r²SCAN predicts that the (001) surface plane of monoclinic chromium diphosphide (CrP2) [C2/m] (P termination above Cr) has a work function of 5.18 eV.
r²SCAN predicts that a (112)-oriented tetragonal GaPd4La2Si3 surface [P-4m2] (PdSi termination above La2Pd2GaSi) has a surface energy of 1.15 J/m2.
r²SCAN gives Nb on Ti's site next to a vacancy of Ti in anatase TiO2 [I41/amd] (remark: the host may rearrange around Nb_Ti–v_Ti(+1)) a transition level above valence band (+1/-3) of 1.02 eV.
r²SCAN predicts that a (0001)-oriented hexagonal Ir3SmB2 surface [P6/mmm] (a half layer of SmB2 termination above 3 Ir) has an outer atoms move out from slab middle (Sm) of 0.02 Å and an outer atoms move out from slab middle (B) of -0.34 Å.
r2SCAN with HSE06 band edges predicts that a missing yttrium atom (v_Y) in cubic strontium yttrium oxide (SrY2O4) [Fd-3m] has a transition level above valence band (+1/0) of 0.95 eV, a transition level below conduction band (+1/0) of 4.33 eV, a transition level above valence band (-2/-3) of 1.88 eV and a transition level below conduction band (-2/-3) of 3.39 eV.
r2SCAN with HSE06 band edges predicts that an interstitial hydrogen atom (H_i) in monoclinic Ti4Ag2O9 [C2/m] has a unpaired electrons (charge +1) of 0.00, a unpaired electrons (charge 0) of 1 and a unpaired electrons (charge -1) of 0.00.
r2SCAN with HSE06 band edges gives a missing oxygen atom (v_O) in cubic In2Ca3Si3O12 [Ia-3d] (remark: further charges may be stable) a transition level above valence band (+2/0) of 3.26 eV and a transition level below conduction band (+2/0) of 2.40 eV.
r2SCAN+rVV10 with HSE06 band edges gives selenium on the indium site (Se_In) in orthorhombic InAsSe3 [Cmc21] (at the defect's most favorable μ limit) (remark: further charges may be stable) a formation energy with Fermi level in mid gap of 1.11 eV.